Ru₂CaAs₂ (space group I4/mmm), (100) facet, 8.3 Å thin film by PBEsol => surface energy 1.7 J/m2
ScS₃ (space group P2₁/m) by r2SCAN+rVV10 (remark: doubtful) => density of states within about 0.4 eV of the Fermi level 0.164 states/eV per atom
InAu₄Sr (space group F4̄3m) by WC => formation energy -0.4 eV/atom
Ni₂Pt₅PdCo₄ (space group P1) by r²SCAN => density of states within about 0.4 eV of the Fermi level 0.838 states/eV per atom, spin polarisation near the Fermi level -60.10 %, largest spin moment on one atom 2.174 μB, energy of mixing from Co2Pd3Ni and Co2Pt3Ni in the Cm structure -6.583 meV/atom
In₃Se₂ (space group R3̄m), (101̄1) facet, 10.5 Å thin film by TM => density of states within about 0.2 eV of the Fermi level 0.271 states/eV per atom
Pd₂Nb (space group Immm), (010) facet, 5.9 Å thin film by PET-OMAD-S (machine-learned potential) => surface energy 2.5 J/m2
La₃Ba (space group R3̄m) by HISS+SOC => computed band gap 0.0 eV
AlZn (space group P4/nmm), (100) facet, 7.0 Å thin film by PET-OMat-S (machine-learned potential) => surface energy 0.9 J/m2
CoMgO₃ (space group R3̄), (0001) facet, 18.0 Å thin film by PBEsol => surface energy 0.9 J/m2
PdN₂O₆, V_N× defect in a sheet, 36-atom supercell, referenced to the pure elements by r²SCAN => formation energy 2.0 eV
Pt₂Ru₃ (space group I4/mmm), Ga_Pt defect, substitution level 1/10 by vdW-DF3-opt1 => density of states within about 0.4 eV of the Fermi level 1.071 states/eV per atom
G-phase Al₁₂Mn, Zn_Mn defect, substitution level 1/4 by PBEsol => substitution energy 2.4 eV
plattnerite (PbO₂) by SCAN => computed band gap 0.0 eV; vs experiment: optical gap 1.7 eV (β)
Ni₄MnCe (space group F4̄3m) by PBEsol+U => density of states within about 0.4 eV of the Fermi level 1.033 states/eV per atom, spin polarisation near the Fermi level -37.53 %, largest spin moment on one atom 3.748 μB
RuIr6Ni (space group P4/mmm) by HSEsol => density of states within about 0.4 eV of the Fermi level 0.751 states/eV per atom
TeAsCl, S_Cl defect in a sheet, substitution level 1/12 by N12 (remark: doubtful: it includes the strain energy of another functional's geometry) => substitution energy 1.6 eV
Ni₆Pt₃FeMn₂ (space group P4/mmm), Co_Ni defect (next to 4 Mn, 4 Ni and 4 Pt), substitution level 1/24 by PBEsol => lattice constant a 3.693 Å, lattice constant c 10.66 Å, mean distance from the doped site to its 12 nearest neighbours 2.581 Å, change in volume per atom -0.027 %
BaCdCu4O6 (space group C2/m) by PBEsol (remark: doubtful: it relaxed to a cell whose proportions differ from the given one's by over 8%) => volume 13 Å³/atom
CuWTi₂ (space group P4/mmm), (110) facet, 4.5 Å thin film by vdW-DF2 => density of states within about 0.2 eV of the Fermi level 0.904 states/eV per atom
In₄Se₃S (space group Pm), ultrathin sheet, 1-layer by r2SCAN+D3(BJ) (remark: doubtful) => electron affinity 4.2 eV
Ag₄Sr (space group I4/mmm), (100) facet, 8.6 Å thin film by r2SCAN+SOC => work function 3.3 eV
Al₅CuMn₄ (space group P4/mmm), (110) facet, 7.8 Å thin film by r²SCAN => density of states within about 0.2 eV of the Fermi level 0.470 states/eV per atom, spin polarisation near the Fermi level -44.33 %, largest spin moment on one atom 3.842 μB
Pt₂Ge (space group P31m), Au_Pt defect (11-fold site), substitution level 1/18 by BLYP (remark: doubtful: it includes the strain energy of another functional's geometry) => substitution energy 0.4 eV
Ag2AsOF5 (space group Imm2), N substituting for O, 1 in 4 by PBEsol => net spin moment of the cell 1 μB, largest spin moment on one atom 0.549 μB
Si₄CSn₂Ge (space group Cm) by HSE06 => volume 21 Å³/atom
Pd₁₀Mn (space group C2/m), (001) facet, 11.8 Å thin film by SevenNet-l3i5 (machine-learned potential) => surface energy 1.4 J/m2
GaAg₂PdY₄ (space group R3̄m) by r²SCAN => density of states within about 0.4 eV of the Fermi level 0.607 states/eV per atom
Ra2MgSb2 (space group Ibam), neutral Sb vacancy, 30-atom cell, from the pure elements by HSE06 (remark: doubtful: it includes the strain energy of another functional's geometry) => formation energy 3.6 eV
Pt₆MnMg₅ (space group Immm), (001) facet, 12.4 Å thin film by r²SCAN => surface energy 1.6 J/m2
Po (space group Pm-3m), (111) surface, 11.4 Å film by SOGGA (remark: doubtful) => work function 5.0 eV
LaMg₂ (space group P6₃/mmc), V_Mg× defect (site 1 of 2), 36-atom simulation cell, La-rich chemical potentials by LDA (remark: doubtful: it includes the strain energy of another functional's geometry) => formation energy 1.2 eV
GaHf₂N (space group P6₃/mmc), (101̄0) facet, 13.8 Å thin film by HSE12 => work function 4.0 eV